Q: What does MACE-MPA-0 (machine-learned potential) give for Pb4SnSe2Te3 (R3m)?
A: The formation energy from the elements is -0.46 eV atom⁻¹.

Q: What does N12 give for Ni5CuSi4 (P4/mmm)?
A: The formation energy from the elements is -0.51 eV atom⁻¹.

Task: estimate the HSE06 hybrid DFT result for BaCa3Rh6Cu2 (R3m).
Answer: formation energy from the elements -0.32 eV atom⁻¹

Q: What does PET-MAD-S 1.6 (machine-learned potential) give for HfZr2Pd4As4 (Pm)?
A: The formation energy from the elements is -0.88 eV atom⁻¹.

Task: estimate the HSE06 hybrid DFT result for NbMo2Si3C6 (P3m1) (remark: doubtful: it includes the strain energy of another functional's geometry).
Answer: formation energy from the elements 0.20 eV atom⁻¹

Task: estimate the DFT (PBEsol) result for Zr4MoGa (P4/mcc).
Answer: formation energy from the elements -0.20 eV atom⁻¹

Q: What does DFT (PBEsol) give for Ce2ZnNiN (P4/mmm)?
A: The formation energy from the elements is -0.40 eV atom⁻¹.

Q: What does r2SCAN-L give for NaBaCoH6 (F-43m)?
A: The formation energy from the elements is -0.46 eV atom⁻¹.

Q: What does DFT-LDA give for Pb2SnTi3O9 (P4/mmm) (remark: doubtful: it includes the strain energy of another functional's geometry)?
A: The formation energy from the elements is -2.73 eV atom⁻¹.

Task: estimate the PET-OMat-S (machine-learned potential) result for Fe5Ga3 (Cmmm) (remark: doubtful: it relaxed to a cell whose proportions differ from the given one's by over 8%).
Answer: formation energy from the elements -0.07 eV atom⁻¹

Q: What does PET-MAD-S 1.6 (machine-learned potential) give for InTlF6 (P-3) (remark: doubtful: it relaxed to a cell whose proportions differ from the given one's by over 8%)?
A: The formation energy from the elements is -2.41 eV atom⁻¹.

Task: estimate the AM05 result for 1T-PdSe2 (P-3m1) (remark: doubtful: it includes the strain energy of another functional's geometry).
Answer: formation energy from the elements -0.29 eV atom⁻¹

Task: estimate the SCAN result for HfMo2Se2Te4 (P3m1) (remark: doubtful: it includes the strain energy of another functional's geometry).
Answer: formation energy from the elements -0.60 eV atom⁻¹

Q: What does DFT (PBEsol) give for Pd4Zn3Al (I4/mmm)?
A: The formation energy from the elements is -0.66 eV atom⁻¹.

Q: What does vdW-DF2 give for Sc4AlSeS2 (P2/m)?
A: The formation energy from the elements is -1.44 eV atom⁻¹.

Task: estimate the vdW-DF-cx result for SnMoTe4 (Cm) (remark: doubtful: it includes the strain energy of another functional's geometry).
Answer: formation energy from the elements -0.02 eV atom⁻¹